Task: estimate the r2SCAN meta-GGA result for SrAg3Ti4O12 [Im-3, #204].
Answer: field gradient Vzz (Ag) -3.40 ×10²¹ V/m², field gradient's asymmetry (Ag) 0.30, field gradient Vzz (Sr) 0.00 ×10²¹ V/m², field gradient Vzz (Ti) -1.05 ×10²¹ V/m², field gradient's asymmetry (Ti) 0.00 and quadrupole coupling size (Ti) 6.29 MHz

Task: estimate the r²SCAN+rVV10 result for Sr6As3N [P2_1/c, #14].
Answer: field gradient Vzz (N) 1.23 ×10²¹ V/m², field gradient's asymmetry (N) 0.74, quadrupole coupling size (N) 0.609 MHz and highest NQR line (N) 0.570 MHz

Task: estimate the r2SCAN meta-GGA result for SrRhN [P42/mmc].
Answer: field gradient Vzz (N) -4.84 ×10²¹ V/m², field gradient's asymmetry (N) 0.03, quadrupole coupling size (N) 2.39 MHz and highest NQR line (N) 1.81 MHz

Task: estimate the r2SCAN meta-GGA result for ZrTiSe3 [C2/m, #12].
Answer: field gradient Vzz (Zr) 2.07 ×10²¹ V/m², field gradient's asymmetry (Zr) 0.71, quadrupole coupling size (Zr) 8.81 MHz, highest NQR line (Zr) 2.45 MHz, field gradient Vzz (Ti) 2.10 ×10²¹ V/m² and field gradient's asymmetry (Ti) 0.71

Q: What does r2SCAN meta-GGA give for La2ZrCo9 [R-3m, #166]?
A: The field gradient Vzz (La) is -10.9 ×10²¹ V/m², the field gradient's asymmetry (La) is 0.00, the quadrupole coupling size (La) is 54.2 MHz, the highest NQR line (La) is 11.6 MHz, the field gradient Vzz (Zr) is 7.78 ×10²¹ V/m² and the field gradient's asymmetry (Zr) is 0.00.

Q: What does r2SCAN meta-GGA give for Pr3Si2S8Br [C2/c, #15]?
A: The field gradient Vzz (Si) is -0.85 ×10²¹ V/m², the field gradient's asymmetry (Si) is 0.17, the field gradient Vzz (Br) is -14.1 ×10²¹ V/m², the field gradient's asymmetry (Br) is 0.19, the quadrupole coupling size (Br) is 105 MHz and the highest NQR line (Br) is 52.8 MHz.

Task: estimate the r2SCAN meta-GGA result for Tm6UO12 [R-3, #148].
Answer: field gradient Vzz (U) 60.2 ×10²¹ V/m² and field gradient's asymmetry (U) 0.00

Task: estimate the r2SCAN meta-GGA result for Nb2PdAl [P4/mmm, #123].
Answer: field gradient Vzz (Nb) 5.59 ×10²¹ V/m², field gradient's asymmetry (Nb) 0.98, quadrupole coupling size (Nb) 43.3 MHz, highest NQR line (Nb) 6.62 MHz, field gradient Vzz (Pd) -6.43 ×10²¹ V/m² and field gradient's asymmetry (Pd) 0.00

Q: What does r2SCAN meta-GGA give for ZrMn2Ge2 [I4/mmm, #139]?
A: The field gradient Vzz (Zr) is -2.46 ×10²¹ V/m², the field gradient's asymmetry (Zr) is 0.00, the quadrupole coupling size (Zr) is 10.5 MHz, the highest NQR line (Zr) is 3.14 MHz, the field gradient Vzz (Mn) is 3.20 ×10²¹ V/m² and the field gradient's asymmetry (Mn) is 0.00.

Task: estimate the r2SCAN meta-GGA result for Pd4AlSn [Pnma, #62].
Answer: field gradient Vzz (Al) -0.75 ×10²¹ V/m², field gradient's asymmetry (Al) 0.03, quadrupole coupling size (Al) 2.66 MHz, highest NQR line (Al) 0.797 MHz, field gradient Vzz (Sn) 13.8 ×10²¹ V/m² and field gradient's asymmetry (Sn) 0.35

Q: What does r2SCAN meta-GGA give for LaMgGa [Pnma, #62]?
A: The field gradient Vzz (La) is -7.77 ×10²¹ V/m², the field gradient's asymmetry (La) is 0.01, the quadrupole coupling size (La) is 38.7 MHz, the highest NQR line (La) is 8.30 MHz, the field gradient Vzz (Mg) is 0.09 ×10²¹ V/m² and the field gradient's asymmetry (Mg) is 0.56.

Task: estimate the r2SCAN meta-GGA result for V2MoFe [P4/mmm, #123].
Answer: field gradient Vzz (V) 0.79 ×10²¹ V/m², field gradient's asymmetry (V) 0.00, quadrupole coupling size (V) 0.989 MHz, highest NQR line (V) 0.212 MHz, field gradient Vzz (Mo) 4.53 ×10²¹ V/m² and field gradient's asymmetry (Mo) 0.00

Q: What does r²SCAN+rVV10 give for K3GdP2S8 [P2_1, #4]?
A: The field gradient Vzz (Gd) is -10.9 ×10²¹ V/m², the field gradient's asymmetry (Gd) is 0.15, the quadrupole coupling size (Gd) is 335 MHz and the highest NQR line (Gd) is 168 MHz.

Task: estimate the r2SCAN meta-GGA result for PdZn3 [I4/mmm].
Answer: field gradient Vzz (Pd) -4.30 ×10²¹ V/m², field gradient's asymmetry (Pd) 0.00, quadrupole coupling size (Pd) 68.7 MHz and highest NQR line (Pd) 20.6 MHz

Task: estimate the r2SCAN meta-GGA result for Hf2N2S [P-3m1, #164].
Answer: field gradient Vzz (Hf) 13.5 ×10²¹ V/m², field gradient's asymmetry (Hf) 0.00, quadrupole coupling size (Hf) 1096 MHz, highest NQR line (Hf) 235 MHz, field gradient Vzz (N) -0.67 ×10²¹ V/m² and field gradient's asymmetry (N) 0.00

Q: What does r2SCAN meta-GGA give for MgAg14Ge [Amm2, #38]?
A: The field gradient Vzz (Mg) is -0.30 ×10²¹ V/m², the field gradient's asymmetry (Mg) is 0.47, the quadrupole coupling size (Mg) is 1.46 MHz, the highest NQR line (Mg) is 0.420 MHz, the field gradient Vzz (Ge) is -5.05 ×10²¹ V/m² and the field gradient's asymmetry (Ge) is 0.20.

Task: estimate the r2SCAN meta-GGA result for SrYbH2Cl2 [P4mm, #99].
Answer: field gradient Vzz (Sr) 0.20 ×10²¹ V/m², field gradient's asymmetry (Sr) 0.00, quadrupole coupling size (Sr) 1.48 MHz, highest NQR line (Sr) 0.247 MHz, field gradient Vzz (H) -0.04 ×10²¹ V/m² and field gradient's asymmetry (H) 0.21

Task: estimate the r2SCAN meta-GGA result for ScInAl [P-6m2, #187].
Answer: field gradient Vzz (Sc) -2.95 ×10²¹ V/m², field gradient's asymmetry (Sc) 0.00, quadrupole coupling size (Sc) 15.7 MHz, highest NQR line (Sc) 3.36 MHz, field gradient Vzz (In) 9.22 ×10²¹ V/m² and field gradient's asymmetry (In) 0.00

Q: What does r2SCAN meta-GGA give for Zr4FeRh [I422, #97]?
A: The field gradient Vzz (Rh) is -7.19 ×10²¹ V/m² and the field gradient's asymmetry (Rh) is 0.00.

Task: estimate the r2SCAN meta-GGA result for Li2ReO3 [R-3c, #167].
Answer: field gradient Vzz (Li) 0.059 ×10²¹ V/m², field gradient's asymmetry (Li) 0.00, quadrupole coupling size (Li) 0.057 MHz, highest NQR line (Li) 0.029 MHz, field gradient Vzz (Re) -7.53 ×10²¹ V/m² and field gradient's asymmetry (Re) 0.00

Task: estimate the r2SCAN meta-GGA result for Ba4ZnGa3 [Pmm2, #25].
Answer: field gradient Vzz (Zn) -8.11 ×10²¹ V/m², field gradient's asymmetry (Zn) 0.19, quadrupole coupling size (Zn) 23.9 MHz and highest NQR line (Zn) 7.12 MHz

Task: estimate the r²SCAN+rVV10 result for K2NaP [P6_3/mmc, #194].
Answer: field gradient Vzz (K) -0.91 ×10²¹ V/m², field gradient's asymmetry (K) 0.00, quadrupole coupling size (K) 1.32 MHz, highest NQR line (K) 0.660 MHz, field gradient Vzz (Na) 2.15 ×10²¹ V/m² and field gradient's asymmetry (Na) 0.00

Task: estimate the r2SCAN meta-GGA result for AuZn8Ga2 [C2/m, #12].
Answer: field gradient Vzz (Ga) 1.65 ×10²¹ V/m², field gradient's asymmetry (Ga) 0.57, quadrupole coupling size (Ga) 6.80 MHz and highest NQR line (Ga) 3.58 MHz

Task: estimate the r2SCAN meta-GGA result for KEu4F10 [I4/m, #87].
Answer: field gradient Vzz (K) 0.03 ×10²¹ V/m², field gradient Vzz (Eu) 3.74 ×10²¹ V/m², field gradient's asymmetry (Eu) 0.76, quadrupole coupling size (Eu) 81.6 MHz and highest NQR line (Eu) 22.5 MHz